| formula | system | theory | remark | ε∞ (mean) |
|---|---|---|---|---|
| Ca-W co-doped m-Hf0.5Zr0.5O2 (P21/c), 3.12 cat% Ca and 3.12 cat% W | relaxed lattice parameters and positions (zero stress), one Hf15Zr15CaWO64 SQS, no configurational averaging | DFT-LDA | not checked against measurements | 5.21 |
| monoclinic (P21/c) Hf0.5Zr0.5O2 with La on 6.25% of the cation sites and H on 3.12% of the anion sites | stress-free, one quasi-random Hf15Zr15La2O62H2 cell | r²SCAN+rVV10 | not checked against measurements | 4.75 |
| t-phase ZrO2 (space group P42/nmc) with 6.25 cation% Sr and 12.5 cation% Nb | relaxed lattice parameters and positions (zero stress), one Zr26Nb4Sr2O64 SQS, no configurational averaging | HSE06 hybrid DFT | not checked against measurements; the tetragonal cell is distorted, and is tetragonal only on average | 4.65 |
| tetragonal (P42/nmc) Hf0.5Zr0.5O2 with Sc on 6.25% of the cation sites and Cl on 3.12% of the anion sites | stress-free, one quasi-random Hf15Zr15Sc2O62Cl2 cell | HSE06 hybrid DFT | not checked against measurements; the tetragonal cell is distorted, and is tetragonal only on average | 4.52 |